Task: estimate the ωB97M-V//ωB97X-D3(BJ) result for the gas-phase dissociation PbI3⁺ (rearranged) → PbI2⁺ (rearranged) + I (remark: not checked against measurements).
Answer: dissociation energy at 0 K 1.38 eV

Q: What does r²SCAN-D4//ωB97X-D3(BJ) give for the gas-phase dissociative ionization e⁻ + CH2I → CHI + H⁺ + 2 e⁻ (remark: not checked against measurements; a ground state's spin is unsure)?
A: The 0 K thermochemical limit for the reaction is 18.23 eV.

Task: estimate the HSE06 on r²SCAN geometries result for an In atom (bonded to 5 O; 3.17 Å from the defect) at interstitial H (charge -1; as H on metal; nearest metals Zn at 1.6 Å, Ga at 2.0 Å, Zn at 3.0 Å, Zn at 3.1 Å and In at 3.2 Å) in low-density non-crystalline InGaZnO4 (mass density 5.53 g/cm³) (remark: such values missed their lab check, which had only other elements; a learned potential made the glass; usually not the lowest form at this charge).
Answer: indium-115 quadrupolar coupling C_Q 172 MHz

Task: estimate the RPBE ΔSCF on r²SCAN+rVV10 geometries result for a Cl atom (bonded to W) of intact adsorbed WCl5 on NiAl(110) (clean surface) (adsorbate coverage of 1.08 per nm²) (remark: its lab check passed, but had no case like this; a charge-transfer final state, so the main line may lie higher).
Answer: BE(Cl 2p3/2) relative to the Fermi edge with single-line experimental calibration 197.19 eV

Task: estimate the DFT-LDA result for wurtzite-structure Al0.75Sc0.25N with 2.08% of its cation sites occupied by Gd (σ = 0, monodomain, single SQS configuration, Al35Sc12GdN48) (remark: the same calculation in r2SCAN+rVV10 missed its lab check).
Answer: piezoelectric strain coefficient d33 19.1 pm/V, piezoelectric strain coefficient d31 -7.1 pm/V, piezoelectric strain coefficient d15 -3.3 pm/V and d33,f of a substrate-clamped film along the c axis 10.67 pm/V

Task: estimate the RPBE on r²SCAN geometries result for an excess Al atom in non-crystalline Ni55W45 (largest interstitial voids as initial sites, relaxed, arithmetic mean over sites) (remark: not checked against measurements; a learned potential made the glass).
Answer: dissolution energy relative to bulk Al -0.48 eV

Task: estimate the r²SCAN on r²SCAN+rVV10 geometries result for a surface O atom (bonded to Si, and to Hf of the adsorbate; 0.1 Å below the adsorbate-free surface's top heavy atom) beside reacted Hf(OMe)4 (split into C3H9HfO3 (on O) and CH3O (on Si)) on F/a-SiO2 at 4.1 F atoms nm⁻² (adsorbate coverage of 0.69 per nm²) (remark: one small patch, and a learned potential made the glass; the surface is metastable, as it has a lower form; other products may be lower).
Answer: Bader effective charge of oxygen in the ground state -1.47 e and Q_Bader of O (final state, incl. core-hole charge) -0.82 e

Q: What does harmonic transition-state theory on optB88-vdW//rev-vdW-DF2 give for the reaction Ir(EtCp)(cod)* → Ir(cyclo[CCH2CH2CHCHCH2CH2CH])(EtCp)* + H* on Ir(111) precovered with 1.2 (EtCp) per nm² (1.61 nm² cell, cod: 1,5-cyclooctadiene) (remark: the same calculation in rev-vdW-DF2 missed its lab check on clean surfaces' barriers; may be too fast, as any rise to the separated fragments isn't counted)?
A: The log10 of the forward rate constant in s⁻¹ at 200 °C is 5.7, the log10 of the forward rate constant in s⁻¹ at 300 °C is 6.9 and the log10 of the forward rate constant in s⁻¹ at 400 °C is 7.8.